When La2ScAlO6 in R-3 is calculated with MACE-MPA-0 (machine-learned potential), the K0 is 174 GPa.